SnZrPb$_2$O$_6$ in P4mm, No. 99
functional: PBE
lattice parameter a: 4.172 Å
lattice parameter c: 8.392 Å
calculated density: 8.187 g/cm3
average distance from each atom to its closest neighbor: 2.164 Å
mean bond length at the Sn site for 6-fold coordination: 2.093 Å

lithium metagermanate (Li$_2$GeO$_3$) in Cmc2$_1$, No. 36, (100)-oriented surface, d$_{slab}$ = 9.6 Å
functional: PBEsol
surface energy γ: 0.60 J/m²